crystal, space group, system, theory, remark, result
4H-SiC, -, "B incorporated on the C sublattice, 4H, C(k) site, neutral charge state, 1 unpaired electron", hybrid DFT (HSE06), "rough, as its electronic state depends on the k-points; the force constants are rough", on-site force constant of B along the softest direction 16.0 eV/Å²; middle eigenvalue of the on-site force-constant matrix of B 21.2 eV/Å²; on-site force constant of B along the stiffest direction 25.9 eV/Å²
zinc blende GaSb, F-43m, "B incorporated on the Sb sublattice, in the q = -2 charge state", DFT (PBEsol), the host's gap nearly or wholly closes in this functional, diagonal element of the isotropic on-site force-constant matrix of B 11.3 eV/Å²
zinc blende InAs, -, "B incorporated on the In sublattice, zero net charge", DFT (r2SCAN), the host's gap nearly or wholly closes in this functional, diagonal element of the isotropic on-site force-constant matrix of B 7.9 eV/Å²
zinc blende Ge0.5Si0.5, -, "B incorporated on the Ge sublattice, ordered structure, -1 charge state", DFT (PBEsol), -, diagonal element of the isotropic on-site force-constant matrix of B 12.5 eV/Å²
α-BeO, -, "B incorporated on the Be sublattice, q = -1, B displaced from the lattice site after relaxation", DFT (r2SCAN), -, on-site force constant of B along the softest direction 21.9 eV/Å²; middle eigenvalue of the on-site force-constant matrix of B 25.6 eV/Å²; on-site force constant of B along the stiffest direction 31.7 eV/Å²
cubic AlAs, -, "B incorporated on the As sublattice, in the q = -2 charge state", DFT (r2SCAN), -, diagonal element of the isotropic on-site force-constant matrix of B 14.6 eV/Å²
alpha-Ga2O3, R-3c, "B incorporated on the Ga sublattice, charge q = 0, with off-site relaxation of B", DFT (PBEsol), -, on-site force constant of B along the softest direction 13.1 eV/Å²; middle eigenvalue of the on-site force-constant matrix of B 38.9 eV/Å²; on-site force constant of B along the stiffest direction 38.9 eV/Å²
diamond cubic Si, -, "B interstitial, in the q = +1 charge state", DFT (r2SCAN), -, on-site force constant of B along the softest direction 6.5 eV/Å²; middle eigenvalue of the on-site force-constant matrix of B 6.5 eV/Å²; on-site force constant of B along the stiffest direction 18.3 eV/Å²
zinc blende ZnSe, -, "B incorporated on the Zn sublattice, in the q = +1 charge state", hybrid DFT (HSE06), -, diagonal element of the isotropic on-site force-constant matrix of B 10.2 eV/Å²
wurtzite AlN, P6_3mc, "B incorporated on the Al sublattice, zero net charge", DFT (PBEsol), -, on-site force constant of B along the softest direction 15.9 eV/Å²; middle eigenvalue of the on-site force-constant matrix of B 15.9 eV/Å²; on-site force constant of B along the stiffest direction 17.4 eV/Å²
c-BN, -, -, DFT (PBEsol), -, diagonal element of the isotropic on-site force-constant matrix of B 33.0 eV/Å²
zinc blende GaP, F-43m, "B incorporated on the Ga sublattice, zero net charge", DFT (r2SCAN), -, diagonal element of the isotropic on-site force-constant matrix of B 10.9 eV/Å²